Computed values

Within WC, Co5NiPd2 (P3m1, #156) (biaxial ε_∥ = +3%, (0001) plane) is found to have a density of states within about 0.2 eV of the Fermi level of 1.004 states/eV per atom, a spin polarisation near the Fermi level of -59.74 % and a largest spin moment on one atom of 1.820 μB.
Within DFT (PBE), ReSSe (P-6m2, #187) (remark: doubtful: it includes the strain energy of another functional's geometry) is found to have a formation energy of -0.1 eV per atom.
Within CHGNet 0.3.0 (machine-learned potential), Hf2LaO7Sc (C2, #5) (under uniaxial strain of +0.8% in the [010] direction) is found to have a volume of 16 Å³ per atom.
AgCu2Ni (F-43m) was studied in DFT (LDA), where its formation energy equals 0.2 eV per atom.
NbO4V (Cmmm, #65) was studied in SevenNet-0 (machine-learned potential), where its energy relative to the Pc structure equals 11.27 meV/atom.
F6GaLiMn (P321, #150) was studied in DFT (r2SCAN), where its largest spin moment on one atom equals 4.640 μB.
NV (P6_3/mmc, #194) (biaxial ε_∥ = -2%, (0001) plane) was studied in DFT (PBEsol) (remark: without LO-TO splitting), where its highest zone-center phonon frequency equals 657 cm⁻¹.
Within DFT (PBEsol), GaN3ScY (P3m1, #156) is found to have a volume of 12 Å³ per atom.
Within DFT (PBEsol), BeO4Te (I-4, #82) is found to have a formation energy of -1.4 eV per atom.
Within DFT (PBEsol), CN2Ta2V (P3m1, #156) (cell parameters taken from Ta2NbCN2) (remark: doubtful) is found to have a resistivity times mean free path, ρλ (along c) of 133.6 10⁻¹⁶ Ω m².
InNa2Pb (F-43m, #216) was studied in DFT (r2SCAN), where its theoretical band gap equals 0.0 eV.
ClPRb4 (P-6m2, #187) was studied in PET-MAD-S 1.6 (machine-learned potential), where its volume equals 36 Å³ per atom.
Within vdW-DF-cx, Ba2OCl2 (Ibam) is found to have a lowest optical phonon at the zone centre (negative if imaginary) of 70.92 cm⁻¹.
Within DFT (r2SCAN), Cr2ZrCN2 (I4mm) (-1.2% biaxial strain in the (001) plane) is found to have a net magnetic moment of 0.9 μB per atom.
Within SevenNet-l3i5 (machine-learned potential), Al3Cu (R-3m, #166) is found to have a volume of 15 Å³ per atom.
calcite-type NNaO3 (biaxial ε_∥ = -2.4%, (0001) plane) was studied in GLLB-SC, where its theoretical band gap equals 5.6 eV.